DFT results

Compound; Symmetry; System; Method; Remark; Result
Y4Ru6SiGe9; P-1, #2; close dopant pair; HSE06; doubtful: it includes the strain energy of another functional's geometry; pair interaction energy E_int (negative values indicate attraction) -0.015 eV
(010) K2VCl3F surface; Immm, #71; d_slab = 4.9 Å; LDA+U; not the ground state; largest atomic spin magnetic moment 2.815 μB
MgPd2Au5; Pbam; -; MS-B86bl; -; density of states within about 0.4 eV of the Fermi energy 0.290 states/eV per atom
CaRh6Ge3Sb; P-6m2, #187; Si_Ge, 1/9 substitution; r²SCAN; -; "unit-cell parameter a 7.303 Å; cell length c 3.826 Å; doped-site bond distance d_avg, averaged over the 6 nearest neighbours 2.463 Å; lattice volume change on a per-atom basis -0.498 %"
TiS2 (titanium disulfide); I4/m, #87; neutral V_S (site 1 of 2), 36-atom cell, Ti-rich growth conditions; PET-OMat-S (machine-learned potential); -; energy of formation -0.7 eV
MgCdTe2; R3m; (11-20) surface, 4.6 Å film; PET-OMat-S (machine-learned potential); -; surface energy σ 0.2 J/m^2
Hf3S3Se2Te; P3m1, #156; Sb_Te, 1/4 substitution; vdW-DF-cx; -; density of states within about 0.4 eV of the Fermi energy 0.184 states/eV per atom
HfWRuC; P-6m2; neutral C interstitial, 32-atom cell, from the pure elements; PBEsol; -; energy of formation 0.0 eV
Ta-Mo-Zn compound Ta2MoZn; P4/mmm, #123; In_Zn, 1/8 substitution; r²SCAN; -; density of states within about 0.4 eV of the Fermi energy 0.434 states/eV per atom
Zr-Cu-Al compound ZrCu7Al5; Cm, #8; neutral V_Al (next to 4 Al, 6 Cu and 2 Zr), 26-site supercell; r²SCAN-L; -; density of states within about 0.4 eV of the Fermi energy 0.404 states/eV per atom
rubidium scandium telluride RbScTe2; R-3m, #166; (11-20) face, d_slab = 6.4 Å; PET-OMat-S (machine-learned potential); -; surface energy σ 0.3 J/m^2
K2CuBrCl6; I4/mmm; -; PBEsol; -; heat of formation -1.0 eV atom⁻¹